DFT results

| compound | symmetry | system | theory | remark | result | measured |
|---|---|---|---|---|---|---|
| CuIn5Se8 | C2 | neutral Li interstitial, 28-atom cell, from the pure elements | HSE06 | doubtful: it includes the strain energy of another functional's geometry | energy of formation -0.04 eV | - |
| chalcopyrite AgGaS$_2$(1 1 0) slab | I-42d | d$_{slab}$ = 4.0 Å | r²SCAN | - | valence band maximum below the vacuum level 6.49 eV | - |
| Au2Cu3In | P-62m | (10-10) surface, 12.7 Å film | HSE06 | - | electron work function 4.70 eV | - |
| ordered GaAs$_{0.5}$Sb$_{0.5}$ | I-42d | germanium incorporated on the arsenic sublattice (GeAs), substitution level 1/8 | PBEsol | doubtful | substitutional energy 0.87 eV | - |
| MgMn$_2$O$_8$ | - | 2D sheet | mTASK | - | CBM depth below vacuum 6.38 eV | - |
| Na3H2I | Immm | (100) surface, 8.6 Å film | MACE-MPA-0 (machine-learned potential) | - | surface energy σ 0.28 J/m² | - |
| ScTaO$_4$ | P2$_1$/c | nitrogen incorporated on the oxygen sublattice (NO) (next to 1 Sc and 2 Ta), substitution level 1/24 | PBEsol | - | computed energy of the lowest unoccupied state relative to the highest occupied state 0.576 eV | - |
| beta-CsBiS$_2$ | P2$_1$/c | tin incorporated on the bismuth sublattice (SnBi), substitution level 1/8 | r²SCAN | - | computed widest gap in the density of states around E$_F$ 1.112 eV; computed energy of the lowest unoccupied state relative to the highest occupied state 0.000 eV | undoped CsBiS2 (β, CsSbS2 type, P21/c): band gap 1.43 eV |
| AgAl4 | I4/mmm | (101) surface, 5.7 Å film | r²SCAN | - | electron work function 4.21 eV | - |
| RbCl$_3$ | P-1 | - | PET-OMat-S (machine-learned potential) | - | softest optical mode frequency at q = 0 (negative if unstable) 25.33 cm⁻¹ | - |
| LiBS2 | I-42d | - | MACE-MPA-0 (machine-learned potential) | - | modulus of rigidity (Hill average) 39.09 GPa; VRH Young's modulus 100.8 GPa; elastic stiffness constant C$_{11}$ 140.9 GPa; elastic stiffness constant C$_{12}$ 44.38 GPa; elastic stiffness constant C$_{13}$ 63.55 GPa; elastic stiffness constant C$_{33}$ 97.52 GPa | - |
| YSc$_5$InN$_7$ | Cm | - | r2SCAN+D3(BJ) | - | computed widest gap in the density of states around E$_F$ 0.943 eV; computed energy of the lowest unoccupied state relative to the highest occupied state 0.943 eV | - |